DFT results

PH4Br (space group P4/nmm) | r2SCAN+rVV10 | shear elastic modulus: 12 GPa | tensile modulus: 30 GPa
MnCoAs (space group P-62m) | DFT (r2SCAN) | calculated E_gap: 0.00 eV
Ca3ScPS3 (space group P4/mmm) | DFT (r2SCAN) | magnetic moment per atom: 0.00 μ_B/atom
PdHf2O5 (space group P21/c) | DFT (r2SCAN) | formation energy: -2.87 eV per atom